Computed values

## Ge, point defect Cr_Ge, neutral defect with 2 unpaired electrons, concentration 1 × 10²⁰ cm⁻³
r2SCAN + T-matrix and Boltzmann transport results
remark: this method missed its lab check; leaves out scattering by the defect's spin or reorientation
average inverse relaxation time for phonon-defect scattering at 0.5 THz (mass term only): 0.00087 ns⁻¹
average inverse relaxation time for phonon-defect scattering at 1 THz (mass term only): 0.015 ns⁻¹
average inverse relaxation time for phonon-defect scattering at 1.5 THz (mass term only): 0.10 ns⁻¹
average inverse relaxation time for phonon-defect scattering at 2 THz (mass term only): 0.73 ns⁻¹
average inverse relaxation time for phonon-defect scattering at 3 THz (mass term only): 3.2 ns⁻¹
average inverse relaxation time for phonon-defect scattering at 4 THz (mass term only): 2.0 ns⁻¹

## CHCHCCHCH* → CHCHCCHC* + H* on η2-CuAl(001) (Al/Cu-terminated, axis convention b < c < a)
optB88-vdW//rev-vdW-DF2 results
remark: the same calculation in rev-vdW-DF2 missed its lab check
activation barrier relative to the adsorbed reactant: 1.91 eV

## amorphous multicomponent oxide with In, Ga and Zn cations in a mole ratio of 3:2:1, O atom (bonded to 2 Ga and 1 Zn at 1.82 to 2.18 Å), melt-quench model no. 5, without defects
LAK on r2SCAN geometries results
remark: such values missed their lab check; a learned potential made the glass
¹⁷O quadrupolar coupling constant C_Q: 4.50 MHz

## acac ligand detachment from Ru(acac)3* to give Ru(acac)2* + acac* on Ru(10-15) with H preadsorbed at 8.9 × 10¹⁴ atoms/cm², 1.69 nm² cell, acac: acetylacetonate
r2SCAN+rVV10//rev-vdW-DF2 results
remark: the same calculation in rev-vdW-DF2 missed its lab check on clean surfaces' barriers
activation barrier relative to the adsorbed reactant: 0.38 eV
ETS relative to the gas-phase reactant: -4.01 eV
ETS(covered) − ETS(clean), both relative to the gas phase: 1.74 eV

## a-In-Zn-O (cation ratio In:Zn = 1:3), Zn atom (bonded to 5 O at 2.01 to 2.31 Å), melt-quench model no. 7, without defects
LAK on r2SCAN geometries results
remark: such values missed their lab check; a learned potential made the glass
⁶⁷Zn NMR quadrupolar coupling parameter C_Q: 11.7 MHz

## InGaZnO4:Pb (R3m, 11.1% substitution on the In site, [Pb] = 1.4×10²¹ cm⁻³), crystalline, Ga and Zn in distinct layers, ordered neutral dopants, lattice constants fixed at pristine r2SCAN values, SOC neglected
LAK on r2SCAN geometries results
remark: not checked against measurements; its carriers are neither clearly free nor bound
mag. moment/dopant: 0.94 μ_B
Pb local moment: 0.31 μ_B
magnetic moment on the ligands of Pb: 0.59 μ_B

## uncharged 180° wall between polar domains in NbOI2-structured monolayer NbOCl2, at +4% strain along the metal-oxygen chain axis with the other axis held, started between two pairs of chains, two walls per 2 cells
PBEsol results
remark: not checked against measurements; the wall may be at a saddle, and functionals differ widely
domain wall energy (negative if stripe domains are favored): 0.92 meV/Å
maximum polar displacement between domain walls normalized to the single-domain value: 1

## a-In-Zn-O (cation ratio In:Zn = 1:5), O atom (bonded to 4 Zn; 3.95 Å from the defect) at an O vacancy (charge +2; the missing O was bonded to 2 In and 2 Zn; nearest metals Zn at 2.3 Å, Zn at 2.4 Å, In at 2.4 Å, In at 2.7 Å and Zn at 2.9 Å)
r2SCAN results
remark: not checked against measurements; a learned potential made the glass; without the cell's charged background, about 0.2 eV higher per unit of positive charge; with the core hole its sign may differ
ΔEB(O 1s, initial state) with respect to the pristine-film O average: 0.12 eV
ΔEB(O 1s, initial state) with respect to the same site in the defect-free cell: 0.05 eV

## first transition state in the aqueous cleavage of the Si-P bond of Si(OH)3-PH2 (a cluster model of phosphorus-doped silicon) by OH⁻, 3 further explicit waters, etchant at 1 mol/L, associative path; at this point: Si-O forms and H transfer
B3LYP-D4/C-PCM results
Si-P bond distance (bond to the leaving group): 2.261 Å
imag. freq. (abs. value): 184 cm^-1
forming Si–O bond distance: 2.378 Å
attack angle relative to the bond to the leaving group: 80 degrees

## transition state of the gas-phase ligand exchange Rh(EtCp)(CO)2 + AlH3 → RhH(CO)2 + AlH2(EtCp), singlet channel, step 2 out of 2
ωB97X-D3(BJ) results
unsigned imaginary frequency νi: 228 cm^-1
length of the additional Rh-Al bond between the two reactants: 2.52 Å
Mayer bond order of the extra rhodium–aluminum bond connecting the two reactant fragments: 0.41
length of the additional Rh-H bond between the two reactants: 2.23 Å
Mayer bond order of the extra rhodium–hydrogen bond connecting the two reactant fragments: 0.15
sum of Hirshfeld charges on the atoms of the first reactant: 0.09 e

## baddeleyite (ZrO2), point defect Fe_Zr, charge -2, spin 2, about C1 symmetry, nucleus: Zr with 7 O at 1.96 to 2.34 Å, 3.87 Å from the atom with the most spin
HSE06 results
remark: hardly checked against measurements for such a metal; the isotropic part is numerically unsure by about 3 MHz; the isotropic part lacks core polarization
a_iso(⁹¹Zr): -1.67 MHz

## C diffusion along the Σ7 (321)[-111] symmetric tilt grain boundary in bcc Mo
RPBE results
remark: the same calculation in r2SCAN missed its lab check
C interstitial migration barrier along [-111]: 0.48 eV
C interstitial migration barrier along [1-45]: 2.50 eV

## Ag-doped antipolar orthorhombic Pbca Hf0.5Zr0.5O2 with 6.25% Ag on the cation sites and 4.69% charge-compensating O vacancies on the O sites, stress-free, Hf15Zr15Ag2O61 SQS supercell, one configuration
r2SCAN+rVV10 results
remark: not checked against measurements
energy relative to the polar orthorhombic Pca2_1 phase: -12.7 meV per formula unit

## TiN(100) clean surface, reaction TiCl4 → TiCl3* + Cl* (dissociative adsorption), 1.16 nm² supercell
r2SCAN+rVV10 results
ΔE_ZPE of adsorption, prior to reaction: 0.06 eV

## ZrSiO4 in I4_1/amd, Y_Zr-H_i, charge -1, spin 1/2, about C1 symmetry, nucleus: Zr with 8 O at 2.16 to 2.35 Å and 1 H at 2.55 Å, with the most spin
r2SCAN on HSE06 geometries results
remark: hardly checked against measurements for such a metal; this charge is never the stable one; the orbital term is left out, and may be large; the isotropic part lacks core polarization; in a test radical the isotropic part was over 25% off the all-electron value
b(⁹¹Zr) (axial hf coupling, A∥ = a + 2b): 22.3 MHz

## clean Pd(111) surface, C atom (in C6H14NSi; bonded to 3 H and C; one of 4 alike) of reacted SiH3(NiPr2) (split into C6H14NSi (on Pd) and 3 × H (on Pd)), θ = 0.95 nm⁻²
r2SCAN ΔSCF on r2SCAN+rVV10 geometries results
remark: its lab check passed, but had no case like this; other products may be lower; the hole is probably overscreened in this small cell
EB(C 1s) (EF = 0, calibrated to one experimental line): 284.52 eV

## wurtzite GaN in P63mc, B on Ga's site next to interstitial Be, charge 0, C1 but nearly Cs symmetry, local vibrational mode: the highest of 13, mainly a stretch of N-B
r2SCAN results
¹¹B→¹⁰B isotope shift of the harmonic frequency for the defect's B atom: 34.5 cm^-1
Δω_harm (¹⁴N → ¹⁵N at an N site 1.43 Å from the defect B): -13.8 cm^-1

## O_i near the SiO2/Si0.5Ge0.5(001) interface, Si0.5Ge0.5 coherently strained to Si, d = 0.8 Å from interface 2 into Si0.5Ge0.5, q = 0: 2 Si neighbours, q = -2: 2 Si neighbours
HSE06 results
remark: one site in one model; the defect moves or rebonds away from this site
M_tot (spin) for charge state 0: 0.00 μ_B
nearest-neighbor distance of the O atom, to Si, charge state 0: 1.622 Å
q_IAO(O), charge state 0: -0.90 e

## bare Si(100), with buckled dimers (p(2×2)), one impact of a neutral 50 eV Xe atom, incident along the normal, on a line that passes 1.79 Å from Si at the top and 0.84 Å from Si 1.4 Å below the top, slab at 0 K, depths below the host's highest atom, negative above it
r2SCAN molecular dynamics results
remark: one trajectory, not a mean
substrate kinetic energy Ek at 1.3 fs: 0.00 eV
substrate kinetic energy Ek at 8.9 fs: 0.00 eV
substrate kinetic energy Ek at 16.5 fs: 0.01 eV
substrate kinetic energy Ek at 24.1 fs: 0.10 eV
substrate kinetic energy Ek at 31.9 fs: 0.61 eV
substrate kinetic energy Ek at 40.1 fs: 2.39 eV

## a-HfO2 surface at a coverage of 6.7 OH/nm², gain peak (mostly the O-H stretch of OH bonded to Hf and Mo) in the infrared difference spectrum (after less before, reacting groups only, field normal to the surface, 20 cm-1 line width) of the step O-H* + MoO2Cl2 → O-MoO2Cl* + HCl, 1.2 nm² surface cell
r2SCAN+rVV10 results
remark: such values missed their lab check in r2SCAN+rVV10; one small patch, and a learned potential made the glass; the product may have lower forms
ω_harm: 3718 cm^-1

## gaseous PH(NEt2)2, name: bis(diethylamino)phosphine
binary-encounter-Bethe (BEB) theory on G0W0 levels//ωB97X-D3(BJ) results
remark: not checked against measurements
E(σ_max) for electron-impact ionization: 72 eV

## SiBrI3(ads) → SiBrI2(ads) + I(ads) on tetragonal MoSi2(110) (Mo/Si termination)
r2SCAN+rVV10//rev-vdW-DF2 results
remark: the same calculation in rev-vdW-DF2 missed its lab check; the barrier may be too low, as DFT didn't follow the whole path
activation barrier relative to the adsorbed reactant: 0.32 eV
ETS relative to the gas-phase reactant: -2.72 eV

## rutile TiO2 with 1 Y for Ti and 1 V for Ti in 16 formula units, lowest arrangement found, stress-free, space group P1
r2SCAN+rVV10 results
remark: not checked against measurements; the rutile cell can't hold a distortion that may lower it
maximum atomic displacement of O relative to its ideal position: 0.37 Å

## outward diffusion of S at the Si/Ti-terminated Ti5Si3(0001) surface, 2.1 S atoms/nm², from its most stable site up to 2.15 Å deep to that on the surface
r2SCAN+rVV10 on rescaled rev-vdW-DF2 geometries results
remark: not checked against measurements; the slab may have a lower magnetic state
overall activation energy (no ZPE): 2.90 eV